Task: estimate the HSE06 on r2SCAN geometries result for an In atom (bonded to 5 O; 3.90 Å from the defect) at an O vacancy (charge 0; the missing O was bonded to 3 In and 1 Zn; nearest metals Zn at 1.9 Å, In at 2.0 Å, In at 2.1 Å, In at 2.3 Å and In at 3.7 Å) in In-Ga-Zn oxide (amorphous, 4:1:1 metal atomic ratio) (remark: such values missed their lab check, which had only other elements; a learned potential made the glass; it may ionize in a larger cell).
Answer: ¹¹⁵In nuclear quadrupole coupling constant (C_Q) -225 MHz